Computed values

Rb2TeBrCl3I2 (Cm) by DFT-r2SCAN -> hole effective mass (harmonic mean over directions) 1.233 m_0, G_VRH 4.76 GPa, Hill-averaged Young's modulus 12.31 GPa, mixing energy relative to Rb₂TeBr₄I₂ and Rb₂TeCl₄I₂ in the I4/m structure 1.461 meV atom⁻¹, ν_VRH 0.293, aggregate compressional wave velocity VP 2.100 km/s
In5AlAs6 (R3) by DFT-r2SCAN -> hole effective mass (harmonic mean over directions) 0.104 m_0
Zn₃STe₂ (Imm2) by WC (remark: doubtful) -> hole effective mass (harmonic mean over directions) 0.217 m_0
SnPb₂SSe₂ (Imm2) by DFT-r2SCAN (remark: doubtful: the gap is so narrow that the bands may be inverted) -> hole effective mass (harmonic mean over directions) 0.086 m_0
Ba₄N₂HBr (R-3m) by TM -> hole effective mass (harmonic mean over directions) 1.566 m_0
Sn₂Mg₂GeO₈ (C2) by MS2 (remark: doubtful) -> hole effective mass (harmonic mean over directions) 2.683 m_0
BiTe₂ (bismuth telluride) (C2/m) by PBEsol+D3(BJ) (remark: doubtful: the gap is so narrow that the bands may be inverted) -> hole effective mass (harmonic mean over directions) 0.102 m_0
TiRuO3 (P21/m) by DFT-r2SCAN (remark: doubtful) -> hole effective mass (harmonic mean over directions) 3.594 m_0
Li₄CaSb₂ (lithium calcium antimonide) (R-3m) by r²SCAN+rVV10 -> hole effective mass (harmonic mean over directions) 0.295 m_0
Mg2Sn3GeO6 (Cm) by DFT-r2SCAN (remark: doubtful) -> hole effective mass (harmonic mean over directions) 1.754 m_0
ZnCdTaN3 (C2/m) by TASK (remark: doubtful) -> hole effective mass (harmonic mean over directions) 0.588 m_0
BiSbSe₃ (Cm) by BLYP+D3 -> hole effective mass (harmonic mean over directions) 0.718 m_0
Al₃PAs₂ (Cmc2₁) by DFT (LDA) -> hole effective mass (harmonic mean over directions) 0.339 m_0
Li2ReBr6 (P-31m) by HISS (remark: not the ground state; doubtful) -> hole effective mass (harmonic mean over directions) 1.318 m_0
CrGaSe₃ (chromium gallium selenide) (Cmc2₁) by rev-vdW-DF2 -> hole effective mass (harmonic mean over directions) 0.516 m_0, maximum local spin moment 2.936 Bohr magnetons
CuCs₂BrCl₆ (I4/mmm) by DFT (LDA) (remark: doubtful) -> hole effective mass (harmonic mean over directions) 1.119 m_0